DFT results

Formula; Symmetry; System; Method; Remark; Result
tetragonal BaTiO3; -; Pt interstitial (Pt_i); DD-RSH-CAM; "the perfect host is probably unstable at 0 K; a lower state may be missing; a further charge may be stable; this method missed its lab check"; "max. stable charge state q 4 e; lowest charge state that is stable 0.00 e"
SiH2I2(ad) → SiHI2(ad) + H(ad) on Ni/Si-terminated NiSi(111) precovered with 7.8 × 10¹⁴ Ni atoms/cm²; -; cell cross-section 1.16 nm^2; harmonic transition-state theory on r²SCAN+rVV10//rev-vdW-DF2; "the same calculation in rev-vdW-DF2 missed its lab check on clean surfaces' barriers; the path may rise further; only an estimate, as no saddle converged; further bonds break past the saddle"; log₁₀ of the surface reaction probability per collision from the gas phase at 300 °C 0.0
amorphous SiO2 at a free-OH density of 1.4 nm⁻²; -; ligand transfer O* + PF5 → O-PF4* + F*, which hands F to a top Si atom (originally bonded to 4 O), 1.45 nm^2 surface supercell; rev-vdW-DF2//r²SCAN+rVV10; "not checked against measurements; one patch of a glass that a learned potential made; other bonds change too; the site is in a strained three-membered ring; the surface is metastable, as it has a lower form"; reaction energy ΔE_r from the isolated reactants to the product -1.84 eV
GaP; -; vacancy on the Ga sublattice complexed with a H interstitial (V_Ga–H_i), charge 0, spin 1, about C3v symmetry, nucleus: P with 4 Ga at 2.36 to 2.38 Å, 3.91 Å from the atom with the most spin, mean of 6 alike; DD-PBE0 on HSE06 geometries; the isotropic part lacks core polarization; "³¹P isotropic hyperfine interaction a_iso 11.6 MHz; ³¹P dipolar HFC A_dip (A∥ = A_iso + 2A_dip) 8.84 MHz"
monoclinic HfO2; P21/c; Si on Hf's site next to a vacancy of O, on the O site with 3 Hf neighbours at a mean 2.08 Å, net spin 0 μB at charge -2 and 1 μB at charge -3, in a metastable form at charge -3; DD-r²SCAN; "a lower electronic state was found; it has rearranged away from the named sites; one charge is never the lowest (negative U); such barriers missed their lab check, and real ones can be far lower"; "electron capture barrier E_b (classical, CCD, initial charge state q = -2) 0.03 eV; Marcus barrier for conduction-band electron capture by the -2 charge state 0.04 eV"
metathesis reaction NiCl2 + In(CH3)3 → Ni(CH3)Cl + In(CH3)2Cl in the gas phase; -; -; ωB97X-D3(BJ); -; "interatomic distance R(Ni-C) of the newly created bond in the first product 1.92 Å; Mayer bond index for the Ni-C bond formed in the first product 1.07; Hirshfeld charge of Ni in the first product 0.45 e; length of the newly formed In–Cl bond in the second product 2.36 Å; Mayer bond order (MBO) of the newly formed In–Cl bond in the second product 0.92; Hirshfeld charge at the In center of the second product 0.62 e"
the reaction CoH(PF3)4* → Co(PF3)4* + H* on Si-terminated CoSi2(111) precovered with 6.1 Si per nm²; -; 1.49 nm² cell; harmonic transition-state theory on r²SCAN+rVV10//rev-vdW-DF2; "the same calculation in rev-vdW-DF2 missed its lab check on clean surfaces' barriers; the barrier may be too low, as DFT didn't follow the whole path"; "200 °C forward rate constant, log10(k/s⁻¹) 7.6; 300 °C forward rate constant, log10(k/s⁻¹) 8.4; 400 °C forward rate constant, log10(k/s⁻¹) 9.1; log₁₀ of the surface reaction probability per collision from the gas phase at 300 °C -3.1"
Ge(100)-(2×1), with one SH and one H on each dimer, and every SH on the same side of the row; -; "band of the S-H stretch of weakly hydrogen-bonded SH bonded to Ge (the higher in wavenumber of 2 such; one mode per cell) at the reacting site after the step S-H* + Hf(NMe2)4 → S-Hf(NMe2)3* + HNMe2, 1.3 nm² cell"; DFT (PBEsol); "not checked against measurements; the product may have lower forms"; surface-normal component of the infrared intensity per cell 0.0 km/mol